DFT results

## O vacancy near the interface of SiO2 on polar 4H-SiC surfaces, in a-SiO2 5.0 Å from interface 1, the Si-face 4H-SiC(0001)/a-SiO2 interface
HISS results
remark: one site in one model; the same calculation in HSE06 missed its lab check
(+2/0) charge transition level above the VBM of 4H-SiC: 0.39 eV